Simulation summary

orthorhombic LiFeSbO4 in Imma | PBE+U | lattice parameter along the a axis: 6.076 Å | lattice parameter b: 6.220 Å | lattice parameter c: 9.004 Å
monoclinic Y2ScNbO7 in Cm, under biaxial strain of -1.2% in the (010) plane | GGA-PBE | lattice parameter along the a axis: 6.747 Å | lattice parameter b: 9.729 Å | lattice parameter c: 5.432 Å | mass per unit volume: 4.052 g/cm3 | mean distance to the closest neighbouring atom: 1.976 Å | distance from oxygen to the closest atom in its first coordination shell: 1.821 Å
trigonal Fe2PdNi in P3m1, 15 GPa | GGA-PBEsol | lattice parameter along the a axis: 2.503 Å | lattice parameter c: 7.912 Å | mass per unit volume: 10.71 g/cm3 | mean distance to the closest neighbouring atom: 2.360 Å | distance from palladium to the closest atom in its first coordination shell: 2.503 Å | distance from Pd to its farthest first-shell neighbor: 2.584 Å
monoclinic PtPd3Ge2Si2 in Pm, 4 GPa | r²SCAN | lattice parameter along the a axis: 5.630 Å | lattice parameter b: 3.534 Å | lattice parameter c: 6.110 Å | mass per unit volume: 9.776 g/cm3 | mean distance to the closest neighbouring atom: 2.440 Å | distance from platinum to the closest atom in its first coordination shell: 2.399 Å
tetragonal RuPt in P4/mmm, under biaxial strain of +0.8% in the (001) plane | r²SCAN | lattice parameter along the a axis: 2.736 Å | lattice parameter c: 3.875 Å | mass per unit volume: 16.95 g/cm3 | mean distance to the closest neighbouring atom: 2.736 Å | distance from platinum to the closest atom in its first coordination shell: 2.736 Å | distance from Pt to its farthest first-shell neighbor: 2.738 Å
BaYAgCuO5 in P4mm, -1% biaxial strain in the (001) plane | GGA-PBE | lattice parameter along the a axis: 3.935 Å | lattice parameter c: 8.066 Å | mass per unit volume: 6.350 g/cm3 | mean distance to the closest neighbouring atom: 2.151 Å | distance from yttrium to the closest atom in its first coordination shell: 2.406 Å | distance from Y to its farthest first-shell neighbor: 2.417 Å
monoclinic Ba2Sc4HfZrO12 in Pm, 4 GPa | GGA-PBEsol | lattice parameter along the a axis: 5.363 Å | lattice parameter b: 8.135 Å | lattice parameter c: 5.615 Å | mass per unit volume: 6.210 g/cm3 | mean distance to the closest neighbouring atom: 2.112 Å | distance from barium to the closest atom in its first coordination shell: 2.477 Å
tetragonal Cs2AgBiBr6 in P4/mmm | GGA-PBEsol | lattice parameter along the a axis: 5.613 Å | lattice parameter c: 11.40 Å | mass per unit volume: 4.910 g/cm3 | mean distance to the closest neighbouring atom: 2.978 Å